Calculated properties

HSEsol run on trigonal Ge2SnS2Se in P3m1 finished: mean atomic volume = 22.2 Å3/atom
DFT-LDA run on antiperovskite Ti3InN, +4.5% uniaxial strain along [001], other dimensions held finished: minimum optical phonon frequency ω_min at the Γ point (imaginary modes negative) = 161.4 1/cm
r²SCAN run on TaMoPt2 in Cmmm finished: ρ_calc = 17.71 g/cc, average nearest-neighbor distance = 2.758 Å, lattice parameter a = 5.516 Å, lattice parameter b = 8.195 Å, unit-cell parameter c = 2.767 Å, average Pt-site bond length (12 nearest neighbors) = 2.808 Å
HSE run on orthorhombic ZrNbW2N2 in Amm2 finished: density of states within about 0.2 eV of the Fermi energy = 0.450 states/eV per atom
HSE run on AgGaTe2 in I-42d, +3.6% shear strain between [100] and [001] finished: average nearest-neighbor distance = 2.677 Å, shortest Ag–neighbor distance in the first coordination shell = 2.797 Å, maximum first-shell bond length around silver = 2.804 Å
r²SCAN run on monoclinic MgCd2SeTe2 in Cm, at 8 GPa finished: lattice parameter a = 14.27 Å, lattice parameter b = 4.333 Å, unit-cell parameter c = 6.036 Å, ρ_calc = 5.723 g/cc, average nearest-neighbor distance = 2.554 Å, shortest Mg–neighbor distance in the first coordination shell = 2.444 Å
HSE06+D3 run on hexagonal YHBrI in P6_3mc finished: theoretical bandgap = 4.09 eV
PET-OMat-S (machine-learned potential) run on tetragonal Rb2Mg2SbBi in P4mm finished: Hill shear modulus = 11.96 GPa, Young's modulus E in the Hill approximation = 29.48 GPa, C11 = 42.75 GPa, C12 = 8.82 GPa, C13 = 10.60 GPa, C33 = 24.59 GPa
HSE12 run on rhombohedral BaPt3 in R-3m (remark: doubtful) finished: density of states within about 0.2 eV of the Fermi energy = 0.270 states/eV per atom, mean Fermi velocity ⟨v_F⟩ = 8.823 10⁵ m/s
GGA-PBEsol run on Zn2SSe in P3m1, at 1 GPa finished: minimum optical phonon frequency ω_min at the Γ point (imaginary modes negative) = 58.06 1/cm, average lattice thermal conductivity at 300 K = 18.89 W/(m·K), lattice thermal conductivity perpendicular to the c axis at 300 K = 19.35 W/(m·K), c-axis κ_lat at 300 K = 17.97 W/(m·K), average κ_L at 300 K (isotopically pure) = 19.83 W/(m·K)
r²SCAN run on K4Cu4SeS3 in Imm2, -2.4% biaxial strain in the (010) plane finished: ΔE vs. the undeformed cell = 12.81 meV/atom, mean biaxial stress (tension positive) = -4.058 GPa
HSE run on tetragonal CdZn3Te4 in P-4m2 finished: ρ_calc = 5.570 g/cc, average nearest-neighbor distance = 2.689 Å, lattice parameter a = 4.411 Å, unit-cell parameter c = 12.55 Å, average Te-site bond length (4 nearest neighbors) = 2.708 Å
DFT-LDA run on trigonal Na3BrF2 in P-3m1 (remark: without LO-TO splitting) finished: highest Γ-point phonon frequency = 322 1/cm
GGA-PBEsol run on orthorhombic Ba4Mg2PdAuSn4 in Imm2 finished: mean atomic volume = 31.7 Å3/atom
GGA-PBEsol run on tetragonal Ta2Nb4Mo5W in I4/mmm finished: B_0 = 241 GPa
r²SCAN run on monoclinic BaAgPSe3 in P2_1/m finished: formation enthalpy = -0.75 eV per atom
HSE run on trigonal Mg2BeHg3Te6 in P3m1, on the lattice of Mg2BeCd3Te6 finished: theoretical minimum vertical band gap = 0.750 eV
r²SCAN run on cubic MgSc2In in Fm-3m finished: density of states within about 0.2 eV of the Fermi energy = 0.775 states/eV per atom, mean Fermi velocity ⟨v_F⟩ = 2.734 10⁵ m/s, Hill shear modulus = 35.31 GPa, Young's modulus E in the Hill approximation = 89.74 GPa, C11 = 80.47 GPa, C12 = 57.54 GPa
vdW-DF run on MgCd2Hg2Se5 in I-4m2, -3.6% uniaxial strain along [110] finished: mean atomic volume = 31.5 Å3/atom
HSE run on trigonal TiTaS3Se in P3m1, on the lattice of HfTaS3Se finished: density of states within about 0.2 eV of the Fermi energy = 0.347 states/eV per atom
GGA-PBEsol run on cubic HfZrAl4 in F-43m finished: density of states within about 0.2 eV of the Fermi energy = 0.356 states/eV per atom, Hill shear modulus = 99.26 GPa, Young's modulus E in the Hill approximation = 234.3 GPa, C11 = 262.8 GPa, C12 = 51.94 GPa, C44 = 95.36 GPa
WC run on tetragonal HfZnIn2 in P4/mmm finished: formation enthalpy = -0.17 eV per atom
GGA-PBEsol run on TaNbAg in P4/nmm finished: B_0 = 179 GPa
G0W0+BSE run on rhombohedral Li3AgCl4 in R3m, +2% biaxial strain in the (0001) plane finished: electron–hole binding energy of the lowest direct excitonic state = 1.160 eV, first bright exciton energy E_X = 4.377 eV, n(589 nm) with excitonic effects = 1.668
SevenNet-l3i5 (machine-learned potential) run on hexagonal Zr6MnIn2 in P-62m finished: C11 = 140.6 GPa, C12 = 99.20 GPa, C13 = 91.77 GPa, C33 = 137.5 GPa, C44 = -5.23 GPa
GGA-PBEsol run on triclinic ZnTlAlSe3Te in P1 (remark: without LO-TO splitting) finished: highest Γ-point phonon frequency = 346 1/cm
DFT-LDA run on orthorhombic ScNi4Ga in Cmmm finished: formation enthalpy = -0.50 eV per atom
vdW-DF-C09 run on triclinic AuBiW2O8 in P-1 finished: mean atomic volume = 13.8 Å3/atom
HSE run on monoclinic Ba2Sr2Ag4Sb3As in Cm finished: ρ_calc = 6.240 g/cc, average nearest-neighbor distance = 2.975 Å, lattice parameter a = 19.63 Å, lattice parameter b = 4.776 Å, unit-cell parameter c = 8.273 Å, lattice parameter β (conventional cell) = 114.9 degrees
r²SCAN run on orthorhombic MgPd5 in Cmmm, at 1.5 GPa finished: density of states within about 0.2 eV of the Fermi energy = 0.953 states/eV per atom
GGA-PBEsol run on cubic Sc3InN4 in Pm-3m, at 6 GPa (remark: without LO-TO splitting) finished: highest Γ-point phonon frequency = 552 1/cm
r²SCAN run on LaNiGe2Sn in I4mm finished: ρ_calc = 7.444 g/cc, average nearest-neighbor distance = 2.592 Å, lattice parameter a = 4.561 Å, unit-cell parameter c = 9.900 Å, average Ni-site bond length (5 nearest neighbors) = 2.429 Å